At the DFT-PBE level, a phosphorus substitutional on sulfur (P_S) (site 1 of 3) in Mo₂S₃Se [P3̄m1, #164] (1/18 substitution) shows a calculated energy of the lowest unoccupied state relative to the highest occupied state of 0.000 eV.
At the r2SCAN+rVV10 level, Si₅C₃ [P4̄3m, #215] shows a Voigt–Reuss–Hill shear modulus of 133.2 GPa, a Young's modulus (Voigt–Reuss–Hill average) of 317.0 GPa, an elastic stiffness c11 of 302.6 GPa, an elastic stiffness c12 of 104.7 GPa, an elastic stiffness c44 of 162.4 GPa and a Poisson's ratio from the Hill-averaged bulk and shear moduli of 0.190.
According to DFT-r2SCAN, an antimony substitutional on sulfur (Sb_S) (next to 2 In and 1 Sn) in In₄SnS₈ [R3m, #160] (1/16 substitution) (remark: doubtful: the moment doesn't fit the electron count, so bands are partly filled on this k-mesh) has a calculated energy of the lowest unoccupied state relative to the highest occupied state of 0.000 eV.
According to DFT-r2SCAN, an isolated sheet of TaNbMo₂Se₈ has a calculated E_g of 0.00 eV.
According to DFT (LDA), a (100)-oriented Sc₃In₂N₅ surface [C2/m, #12] (18.4 Å thick film) (remark: doubtful: it includes the strain energy of another functional's geometry) has a surface energy per unit area of 2.57 J/m².
At the DFT-PBE level, a neutral missing tin atom (V_Sn) (site 3 of 4) in Sn₂GeSi₅ [Cm, #8] (supercell size: 48 atoms) (remark: doubtful) shows a cell spin magnetic moment of 0.356 μ_B and a max. atomic spin moment m_s of 0.022 μ_B.
According to DFT-HSE06, an isolated sheet of LaScTe₃ [P3m1, #156] (2 monolayers) (remark: doubtful) has an ionization potential of 3.87 eV.
At the DFT-r2SCAN level, Pd₆BiSb₃Se₄ [Cm, #8] (remark: doubtful: it includes the strain energy of another functional's geometry) shows an E_form of -0.38 eV atom⁻¹.
At the DFT-PBEsol level, a neutral hydrogen interstitial defect (Hᵢ) in TiVO₄ [Cmmm, #65] (supercell size: 24 atoms) shows a largest host-atom relaxation distance of 0.394 Å.
According to HSE06@PBE, a neutral Te vacancy in Al2TeSe [R3m] (28-atom cell) has a calculated largest E_g near the Fermi energy of 1.320 eV and a calculated energy of the lowest unoccupied state relative to the highest occupied state of 1.320 eV.
According to DFT-PBEsol, BaCaH₄Ge₂O₈ [I4̄, #82] has a calculated E_g of 4.14 eV.
At the DFT-PBEsol level, the (11-20) surface of SnSi5 [P3m1] (5.9 Å film, hydrogen-capped) shows a calculated direct gap E_g,dir of 1.377 eV.
At the PBE+D3(BJ) level, a lead substitutional on bismuth (Pb_Bi) in demicheleite-(Br) (BiSBr) (1/8 substitution) shows a substitution energy of 0.89 eV.
As measured, InGaO3 (β-Ga2O3 type, C2/m) has a band gap of 3.3 eV (approximate). At the HSE06@PBE level, InGaO3 [R-3] shows a calculated direct gap E_g,dir of 3.171 eV.
At the DFT-PBEsol level, C substituting for N (site 2 of 2) in β-Si3N4 [P63/m] (1 in 16) shows a cell spin magnetic moment of 1 μ_B and a max. atomic spin moment m_s of 0.227 μ_B.
At the SevenNet-0 (machine-learned potential) level, a (001)-oriented beta-SbO₂ surface (11.7 Å thick film) shows a surface energy per unit area of 1.19 J/m².